Computed values

## 4H-germanium, (0001) in-plane biaxial strain of +0.75%
CHGNet 0.3.0 (machine-learned potential) results
remark: without LO-TO splitting
highest phonon wavenumber at q = 0 (without LO–TO splitting): 185 cm^-1
observed: unstrained Ge (diamond type, Fd-3m): highest zone-centre phonon = 301 cm⁻¹ (Raman scattering)

## ordered In0.75Ga0.25P (space group No. 8), with the lattice vectors of In3GaAs4
PBE results
remark: without LO-TO splitting
highest phonon wavenumber at q = 0 (without LO–TO splitting): 282 cm^-1